Simulation summary

Within GFN1-xTB (tight binding), rhombohedral GeSi$_{11}$ in No. 146 is found to have a bulk modulus of 82 GPa.
Within rev-vdW-DF2, trigonal HfSeTe in No. 156 is found to have a bulk modulus of 33 GPa.
Within DFT (PBEsol), Mo is found to have a bulk modulus of 286 GPa. As measured, it has a bulk modulus of 272.5 GPa (300 K).
Within DFT (PBE), rhombohedral HgS$_{3}$Se$_{2}$Zn$_{4}$ in No. 160 is found to have a bulk modulus of 62 GPa.
Within PET-OMat-S (machine-learned potential), tetragonal Al$_{2}$GaN$_{4}$Sc in No. 111 is found to have a bulk modulus of 166 GPa.
Within DFT (PBE), rhombohedral ordered ZnSe$_{0.5}$Te$_{0.5}$ in No. 160 is found to have a bulk modulus of 49 GPa.
tetragonal ordered In$_{0.25}$Al$_{0.75}$Sb in No. 115 (using the GaAl$_{3}$Sb$_{4}$ cell parameters) was studied in PET-MAD-S 1.6 (machine-learned potential), where its bulk modulus equals 58 GPa.
Within MACE-MPA-0+D3(BJ) (machine-learned potential), trigonal Cd$_{4}$S$_{5}$SeZn$_{2}$ in No. 156 is found to have a bulk modulus of 58 GPa.
Within SevenNet-l3i5 (machine-learned potential), cubic AgO$_{3}$W in No. 221 is found to have a bulk modulus of 155 GPa.
Within PET-OMat-S+D3(BJ) (machine-learned potential), rhombohedral SbScSe$_{2}$Te in No. 160 is found to have a bulk modulus of 45 GPa.
monoclinic C$_{3}$GeO$_{8}$ in No. 5 was studied in SevenNet-l3i5+D3(BJ) (machine-learned potential), where its bulk modulus equals 85 GPa.
Within DFT (PBEsol), In4AsSb3 in P-4m2 is found to have a bulk modulus of 46 GPa.
trigonal Ge$_{3}$PbSn$_{4}$ in No. 156 was studied in GFN1-xTB (tight binding), where its bulk modulus equals 61 GPa.
Within PET-OMAD-S+D3(BJ) (machine-learned potential), orthorhombic AsIn$_{3}$P$_{2}$ in No. 44 is found to have a bulk modulus of 66 GPa.
Within EAM (force field), L12 CuNi$_{3}$ is found to have a bulk modulus of 168 GPa.
Within PET-MAD-S 1.6 (machine-learned potential), C15 SrPd2 in Fd-3m (on the lattice of CaPd2) is found to have a bulk modulus of 115 GPa.
Within DFT (PBEsol), rock-salt HfC in Fm-3m is found to have a bulk modulus of 256 GPa. Measurements on it find a bulk modulus of 241 GPa (298 K).
Within PET-OMat-S (machine-learned potential), Pb11Si in P1 is found to have a bulk modulus of 37 GPa.
Within DFT (PBE), orthorhombic ordered Ge$_{0.25}$Si$_{0.75}$ in No. 42 is found to have a bulk modulus of 75 GPa.
Within MACE-MPA-0 (machine-learned potential), tetragonal NbO$_{6}$Sr$_{2}$Ti in No. 123 is found to have a bulk modulus of 173 GPa.
orthorhombic As$_{2}$B$_{4}$PSb in No. 25 was studied in GFN1-xTB (tight binding), where its bulk modulus equals 150 GPa.
cubic Si in No. 206 was studied in DFT (PBEsol), where its bulk modulus equals 92 GPa. In experiments on it, the bulk modulus is 117 GPa (Si-III (bc8), pressure derivative fixed at 5, compression).
trigonal LaLuO$_{3}$ in No. 156 (using the LaScO$_{3}$ cell parameters) was studied in SevenNet-l3i5+D3(BJ) (machine-learned potential), where its bulk modulus equals 151 GPa.
monoclinic Al$_{3}$AsSb$_{2}$ in No. 9 was studied in PET-OMat-S (machine-learned potential), where its bulk modulus equals 54 GPa.
orthorhombic Ge$_{3}$O$_{8}$Pb in No. 65 was studied in DFT (PBE), where its bulk modulus equals 168 GPa.
SnTiS4 in P-3m1 was studied in SevenNet-l3i5+D3(BJ) (machine-learned potential), where its bulk modulus equals 48 GPa.
Cu2ZnSnS3Se in C2 was studied in SevenNet-l3i5+D3(BJ) (machine-learned potential), where its bulk modulus equals 71 GPa.
cubic GePb$_{3}$Se$_{4}$ in No. 221 (using the Ba$_{3}$GeSe$_{4}$ cell parameters) was studied in DFT (PBEsol), where its bulk modulus equals 21 GPa.
Within DFT (PBEsol), AgAu3O2 in R-3m is found to have a bulk modulus of 77 GPa.
Within MACE-MPA-0 (machine-learned potential), cubic O$_{6}$SnSr$_{2}$Ti in No. 225 (using the Ba$_{2}$TiSnO$_{6}$ cell parameters) is found to have a bulk modulus of 119 GPa.
Within DFT (PBEsol), In2GaAlSe6 in R3 is found to have a bulk modulus of 70 GPa.
Within revPBE+D3(BJ), InN is found to have a bulk modulus of 127 GPa. In the lab, it shows a bulk modulus of 125 GPa (wurtzite, X-ray diffraction).